Simulation summary

Task: estimate the DFT (r2SCAN) result for amorphous AlHoO3 on GaN (remark: a learned potential made the glass).
Answer: ρ (insulator) 6.05 g/cc and electronic dielectric constant of the gate insulator 3.23

Q: What does r2SCAN+rVV10 with HSE06 band edges give for the hexagonal MgTe (10-10)/tetragonal SnO2 (100) interface?
A: The valence-band offset (film minus the substrate) is 2.83 eV and the conduction-band offset (film minus the substrate) is 3.09 eV.

Q: What does r2SCAN+rVV10 with HSE06 band edges give for the half-Heusler YNiSb (100)/tetragonal Ca4Sb2O (001) interface?
A: The valence-band offset (film minus the substrate) is 1.01 eV and the conduction-band offset (film minus the substrate) is 0.0507 eV.

Task: estimate the r2SCAN+rVV10 result for the cubic MgAu (110)/tetragonal InPS4 (100) interface (remark: this method failed a lab check: work of separation).
Answer: separation work 0.905 J m⁻²

Q: What does HSE06 + spin-orbit coupling give for an In0.3125Ga0.6875As0.5P0.5/GaP0.1875As0.8125 heterostructure, (001) orientation, at the in-plane lattice constant of GaAs?
A: The conduction-band offset (second layer minus the first layer) is 0.102 eV, the valence-band offset (first layer minus the second layer) is -0.102 eV, the calculated Eg(first layer) is 1.46 eV and the calculated Eg(second layer) is 1.46 eV.

Q: What does DFT (r2SCAN) give for Ag on InAlP2(110)?
A: The areal energy density of the interface is 0.806 J m⁻².

Task: estimate the r2SCAN+rVV10 result for the TiOCl bilayer.
Answer: interfacial work of separation 0.224 J m⁻², interfacial shear stiffness 18.8 GPa/nm and gap between the layers' outermost nuclei 2.64 angstrom

Task: estimate the r2SCAN+rVV10 result for I41/amd TaBO4(110) on P212121 BaGeO3(001).
Answer: separation work 0.906 J m⁻², shortest film–substrate distance 1.99 angstrom and interface dipole potential 1.06 eV

Q: What does r2SCAN+rVV10 give for Fm-3m Cu(100) on P21/m ZrTe3(001)?
A: The separation work is 1.29 J m⁻², the shortest film–substrate distance is 2.56 angstrom and the contact potential difference Φ(film) − Φ(substrate) is -0.326 eV.

Task: estimate the r2SCAN+rVV10 with HSE06 band edges result for Pnnm FeAs2(010) on I41/amd ScVO4(101).
Answer: valence-band offset (film minus the substrate) 3.02 eV and conduction-band offset (film minus the substrate) 0.207 eV

Task: estimate the r2SCAN+rVV10 result for Fm-3m SrTe(100) on P21/c HfO2(11-1).
Answer: separation work 0.624 J m⁻², shortest film–substrate distance 2.42 angstrom and interface dipole potential -0.376 eV

Q: What does r2SCAN+rVV10 give for the cubic TiIr3 (100)/monoclinic BiO2 (100) interface?
A: The shortest film–substrate distance is 1.84 angstrom and the interface dipole potential is 1.61 eV.

Q: What does HSE06 + spin-orbit coupling give for a Ge/Ge0.96875Si0.03125 heterostructure, (001) orientation, at the in-plane lattice constant of Ge?
A: The conduction-band offset (second layer minus the first layer) is -0.00290 eV, the valence-band offset (first layer minus the second layer) is 0.0199 eV, the calculated Eg(first layer) is 0.716 eV and the calculated Eg(second layer) is 0.733 eV.

Task: estimate the r2SCAN+rVV10 with HSE06 band edges result for a bilayer with ZrS2 on top of PbI2 (remark: this method failed a lab check: barrier for holes).
Answer: valence-band offset (bottom layer minus the top layer) 0.205 eV

Q: What does r2SCAN+rVV10 with HSE06 band edges give for monolayer PtSe2 on TaN(110) (remark: the sheet didn't stay whole; this method failed a lab check: a barrier's change between two contacts, against spectra)?
A: The barrier height ΦBn is 1.39 eV and the barrier height ΦBp is 0.355 eV.

Q: What does r2SCAN+rVV10 with HSE06 band edges give for P-3m1 TiSe2(0001) on I-42d CuInS2(101) (remark: this method failed a lab check: a barrier's change between two metals on one substrate)?
A: The barrier height ΦBn is 0.572 eV and the barrier height ΦBp is 0.617 eV.

Task: estimate the r2SCAN+rVV10 with HSE06 band edges result for a fcc Au (100)/cubic Ag2O (100) stack (remark: this method failed a lab check: a barrier's change between two metals on one substrate).
Answer: barrier height ΦBn 0.0598 eV and barrier height ΦBp 0.971 eV

Task: estimate the r2SCAN+rVV10 result for the cubic LaZn (100)/hexagonal WC (10-11) interface.
Answer: separation work 3.28 J m⁻², shortest film–substrate distance 2.69 angstrom and contact potential difference Φ(film) − Φ(substrate) -1.22 eV

Task: estimate the HSE06 + spin-orbit coupling result for Al0.5625Ga0.4375N/In0.25Al0.1875Ga0.5625N on GaN(10−10) (remark: this method failed a lab check: barrier for holes).
Answer: valence-band offset (first layer minus the second layer) -0.325 eV

Q: What does DFT (r2SCAN) give for MgZn4Se5 (I-4)?
A: The cell volume per atom is 23.4 Å3/atom.

Task: estimate the r2SCAN+rVV10 result for the C49 ZrSi2 (010)/trigonal La2O2Se (01-11) interface (remark: this method failed a lab check: work of separation).
Answer: separation work 1.17 J m⁻²

Task: estimate the HSE06 with r2SCAN's spin-orbit shift result for a bilayer with W0.5Mo0.5S2 on top of ZrSe2.
Answer: calculated Eg(bottom layer) 1.08 eV and calculated Eg(top layer) 2.05 eV

Task: estimate the DFT (r2SCAN) result for a film of Be0.6Ta0.4O1.6 on GaN (remark: a learned potential made the glass).
Answer: ρ (insulator) 5.38 g/cc and electronic dielectric constant of the gate insulator 3.35

Q: What does r2SCAN+rVV10 with HSE06 band edges give for the tetragonal AlInAs2 (100) [zincblende (110)]/orthorhombic ScAlN2 (110) [wurtzite (10-10)] interface, fit 4?
A: The valence-band offset (film minus the substrate) is 1.86 eV and the conduction-band offset (film minus the substrate) is -0.956 eV.

Task: estimate the r2SCAN+rVV10 with HSE06 band edges result for the rock-salt KF (100)/orthorhombic MoO3 (100) interface.
Answer: valence-band offset (film minus the substrate) 1.60 eV and conduction-band offset (film minus the substrate) 6.80 eV

Q: What does HSE06 + spin-orbit coupling give for GaAs0.5P0.5/AlAs0.375P0.625 on Al0.8125Ga0.1875As(001)?
A: The conduction-band offset (second layer minus the first layer) is -0.453 eV, the valence-band offset (first layer minus the second layer) is 0.627 eV, the calculated Eg(first layer) is 1.70 eV and the calculated Eg(second layer) is 1.87 eV.

Task: estimate the r2SCAN+rVV10 result for the orthorhombic ZrPtGe (100)/tetragonal Ir3Si (110) interface.
Answer: separation work 5.70 J m⁻², shortest film–substrate distance 2.44 angstrom and contact potential difference Φ(film) − Φ(substrate) -1.68 eV

Q: What does r2SCAN+rVV10 with HSE06 band edges give for the cubic NaCl (110)/tetragonal CuInS2 (110) interface?
A: The valence-band offset (film minus the substrate) is -3.08 eV and the conduction-band offset (film minus the substrate) is 2.42 eV.

Task: estimate the r2SCAN+rVV10 result for Pnma SrCO3(001) on F-43m GaAs(110).
Answer: separation work 0.526 J m⁻², shortest film–substrate distance 1.98 angstrom and interface dipole potential -2.05 eV

Q: What does r2SCAN+rVV10 give for the fcc Ag (111)/xenotime TbPO4 (110) interface (remark: this method failed a lab check: work of separation)?
A: The separation work is 0.611 J m⁻².

Q: What does r2SCAN+rVV10 give for F-43m CdTe(100) on P213 OsSi(100), fit 2?
A: The separation work is 1.44 J m⁻², the shortest film–substrate distance is 2.69 angstrom and the interface dipole potential is -0.319 eV.

Task: estimate the r2SCAN+rVV10 with HSE06 band edges result for Cmme Pb2OClF(001) on Fm-3m PbS(100), fit 2.
Answer: valence-band offset (film minus the substrate) -2.42 eV and conduction-band offset (film minus the substrate) 0.469 eV